First-principles data

Calculations on Ba2SrCa3As6 in R32 with HISS yield a theoretical band gap of 0.75 eV. With LDA, we obtain for K2BiIO6 in Fm-3m a heat of formation of -1.29 eV atom⁻¹. Calculations on IrCu2Al4 in Cmmm with r²SCAN yield an a of 6.083 Å, a unit-cell edge length b of 8.093 Å, a length of lattice vector c of 4.073 Å, a ρ of 7.075 g/cc and an average nearest-neighbor distance of 2.528 Å. With GGA-PBEsol, we obtain for HfNbSi in Ima2 (on the lattice of HfWSi) an electrical resistivity at 300 K of 24.1 μΩ·cm. Calculations on Ni3Au2Bi in P-6m2 with HSE yield a heat of formation of 0.16 eV atom⁻¹. Calculations on MgSe in P4_2/mnm with PBEsol+D4 (remark: without LO-TO splitting) yield a maximum zone-center phonon frequency (no LO-TO splitting) of 313 1/cm. With GGA-PBEsol, we obtain for Fe2Ni2Ga in R-3m a heat of formation of -0.14 eV atom⁻¹. Calculations on Ca2H3Br in P-3m1 with PET-OMat-S (machine-learned potential) yield a heat of formation of -0.99 eV atom⁻¹.